DFT results

ZrTiVN₃ in P3m1, No. 156, -3% biaxial strain in the (11-20) plane, other dimensions held | WC | mean density of states in a window of roughly ±0.2 eV centred on E_F: 0.458 states/eV per atom
rock-salt TiC | PBEsol | mean density of states in a window of roughly ±0.2 eV centred on E_F: 0.149 states/eV per atom
Zn₄SnSeTe₄ in P4mm, No. 99 | LAK (remark: doubtful) | mean density of states in a window of roughly ±0.2 eV centred on E_F: 0.372 states/eV per atom
AuIn₂ in Fm3̄m, No. 225 | revPBE | mean density of states in a window of roughly ±0.2 eV centred on E_F: 0.348 states/eV per atom | Fermi velocity averaged over the Fermi surface: 11.36 10⁵ m/s
NbZrN2 in P-6m2 | PBEsol | mean density of states in a window of roughly ±0.2 eV centred on E_F: 0.422 states/eV per atom | Fermi velocity averaged over the Fermi surface: 3.496 10⁵ m/s
Pt₃NiGeSi₃ in Pm, No. 6, -1% uniaxial strain along [100] | PBEsol | mean density of states in a window of roughly ±0.2 eV centred on E_F: 0.282 states/eV per atom | E(ε) − E(0): 0.855 meV per atom | uniaxial stress (+ tensile, − compressive): -1.978 GPa
AgSnN in P63mc, on the lattice of NaSnN | r2SCAN (remark: doubtful) | mean density of states in a window of roughly ±0.2 eV centred on E_F: 0.033 states/eV per atom
SnS₂ in Fm3̄m, No. 225 | PBEsol | mean density of states in a window of roughly ±0.2 eV centred on E_F: 0.940 states/eV per atom
InGaP₂ in R3̄m, No. 166 | r2SCAN | mean density of states in a window of roughly ±0.2 eV centred on E_F: 0.509 states/eV per atom
NiTaSe₂Te₂ in P6̄m2, No. 187 | rVV10 | mean density of states in a window of roughly ±0.2 eV centred on E_F: 0.577 states/eV per atom
InGa₂PSb₂ in I4̄m2, No. 119, on the lattice of InGa2PAs2 | PBEsol (remark: doubtful) | mean density of states in a window of roughly ±0.2 eV centred on E_F: 0.034 states/eV per atom
Pt in Fm-3m | LDA | mean density of states in a window of roughly ±0.2 eV centred on E_F: 1.792 states/eV per atom | Fermi velocity averaged over the Fermi surface: 4.377 10⁵ m/s
HgMn₂SSe₂ in Imm2, No. 44, on the lattice of HgZn2SSe2 | PBE (remark: doubtful) | mean density of states in a window of roughly ±0.2 eV centred on E_F: 0.163 states/eV per atom | spin polarization near E_F: -13.50 %
Fe₄Co in R3̄m, No. 166, -3.6% biaxial strain in the (0001) plane, other dimensions held | rSCAN (remark: doubtful) | mean density of states in a window of roughly ±0.2 eV centred on E_F: 1.427 states/eV per atom
Pd in Fm-3m | PBE | mean density of states in a window of roughly ±0.2 eV centred on E_F: 2.166 states/eV per atom | Fermi velocity averaged over the Fermi surface: 2.846 10⁵ m/s | G_VRH: 46.80 GPa | Hill-averaged Young's modulus: 128.3 GPa | elastic constant C11: 199.9 GPa | elastic constant C12: 149.3 GPa; vs observed: shear modulus = 43.6 GPa (fcc, 298 K, annealed), Young's modulus = 112 GPa (fcc, 298 K), C11 = 226.2 GPa (280 K), C12 = 173 GPa (fcc)
Nb₂PAsS₆ in Cm, No. 8 | PBE+D3(BJ) | mean density of states in a window of roughly ±0.2 eV centred on E_F: 0.401 states/eV per atom
1T-TiSe₂ in P3̄m1, No. 164, -3.6% biaxial strain in the (0001) plane, other dimensions held | r2SCAN+rVV10 | mean density of states in a window of roughly ±0.2 eV centred on E_F: 0.256 states/eV per atom | Fermi velocity averaged over the Fermi surface: 4.413 10⁵ m/s | E(ε) − E(0): 31.12 meV per atom | avg. in-plane stress (+ = tension): -6.196 GPa
Ba₂TiTaO₆ in P4/mmm, No. 123 | PW91 | mean density of states in a window of roughly ±0.2 eV centred on E_F: 0.230 states/eV per atom
Sr₂HfRuO₆ in C2/m, No. 12, +2% biaxial strain in the (001) plane | PBE | mean density of states in a window of roughly ±0.2 eV centred on E_F: 0.288 states/eV per atom | spin polarization near E_F: -99.01 % | max. atomic spin moment m_s: 1.403 Bohr magnetons | E(ε) − E(0): 7.821 meV per atom | avg. in-plane stress (+ = tension): 4.899 GPa
Mg₂Cd₂SeTe₃ in Pmmm, No. 47 | PBEsol (remark: doubtful) | mean density of states in a window of roughly ±0.2 eV centred on E_F: 0.186 states/eV per atom
hcp Ta | r2SCAN | mean density of states in a window of roughly ±0.2 eV centred on E_F: 1.252 states/eV per atom
Nb₃Mo₃AgAl in Pmm2, No. 25 | PBE | mean density of states in a window of roughly ±0.2 eV centred on E_F: 1.086 states/eV per atom
CsCl-type AgLa, +2% biaxial strain in the (001) plane, other dimensions held | r2SCAN | mean density of states in a window of roughly ±0.2 eV centred on E_F: 0.883 states/eV per atom | Fermi velocity averaged over the Fermi surface: 5.123 10⁵ m/s
HfWO₄ in Cmmm, No. 65, -1.5% biaxial strain in the (001) plane | r2SCAN+rVV10 | mean density of states in a window of roughly ±0.2 eV centred on E_F: 0.748 states/eV per atom